{"formula": "melt-quenched amorphous InGaZnO4 (quench rate 270 K/ps)", "case": "O vacancy (charge +1; the missing O was bonded to 2 In and 2 Zn; nearest metals Zn at 1.8 Å, In at 2.0 Å, Zn at 2.1 Å, In at 2.4 Å and Ga at 3.4 Å)", "xc": "HSE06 on r²SCAN geometries", "remark": "not checked against measurements; a learned potential made the glass; it may ionize in a larger cell; this form is never the stable one in HSE06", "rms width of the whole ESR spectrum from In, Ga and H hyperfine coupling [mT]": 264.2, "second-moment width √M_2 of the full In, Ga and H ESR hyperfine envelope omitting the nucleus with the largest share of M_2 [mT]": 34.8, "participation ratio (PR) of the spin density as a fraction of a roughly 170-atom cell": 0.067}
{"formula": "PCl3 adsorbed on α-cristobalite SiO2(101) with a mixed termination of 2.4 trimethylsiloxy and 2.4 OH nm⁻²", "case": "not dissociated, surface concentration 0.61E14 cm-2", "xc": "r²SCAN+rVV10", "remark": "not checked against measurements; distant slab atoms move, so it may depend on the cell's size; one of several forms of this termination", "E_ads (negative for stable adsorption) [eV]": -0.40}